compound  system  method  remark  result
α-cristobalite SiO2(101) with 4.9 single silanols per nm²  N atom (in C10H23MoN3; bonded to 2 C and Mo) of the adsorbed product of the step O-Mo(NtBu)2(NMe2)* + O → O-Mo(NtBu)2(NMeCH2)* + OH (earlier: Mo(NtBu)2(NMe2)2 binds at O-H and loses NMe2 as HNMe2), coverage 0.61 per nm²  HSE06 ΔSCF on r2SCAN+rVV10 geometries  not checked against measurements; the product may have lower forms  core-level N 1s binding-energy shift (relative to N bonded to 2 C and Mo in gaseous Mo(NtBu)2(NMe2)2) 2.13 eV
NH2- and NH-covered beta-phase Si3N4(0001) (6.0 and 6.0 per nm², respectively)  N atom (in Cl2H2NZr; bonded to 2 H and Zr) of the adsorbed product of the step N-ZrCl3* + NH3 → N-ZrCl2(NH2)* + HCl (earlier: ZrCl4 binds at N-H and loses Cl as HCl), surface coverage 0.67 nm⁻²  HSE06 ΔSCF on r2SCAN+rVV10 geometries  not checked against measurements; the product may have lower forms  N 1s binding energy shift relative to N bonded to 3 H in gas-phase NH3 -4.64 eV
(0001) face of ruthenium with 25% of its hcp hollows filled by oxygen in a 2×2 superstructure  N atom (bonded to H and 2 Si) of intact adsorbed SiMe3(NHSiMe3), surface coverage 0.99 nm⁻²  r2SCAN ΔSCF on r2SCAN+rVV10 geometries  not checked against measurements  core-level N 1s binding-energy shift (relative to N bonded to H and 2 Si in gaseous SiMe3(NHSiMe3), after adding the adsorbate-free surface's work function) -0.39 eV; initial-state part of the N 1s shift (relative to N bonded to H and 2 Si in gaseous SiMe3(NHSiMe3), after adding the adsorbate-free surface's work function) 1.20 eV; final-state (screening) part of the N 1s shift (relative to N bonded to H and 2 Si in gaseous SiMe3(NHSiMe3), after adding the adsorbate-free surface's work function) -1.59 eV
bare monoclinic HfO2(-111)  N atom (bonded to 2 C and Si, and to Hf of the surface; one of 2 alike) of intact adsorbed SiMe2(NMe2)2, coverage 0.76 per nm²  PBEsol ΔSCF on r2SCAN+rVV10 geometries  not checked against measurements; at best metastable, as a reacted form is lower  N 1s XPS chemical shift vs. N bonded to 2 C and one Si in gas-phase BDMADMS 0.83 eV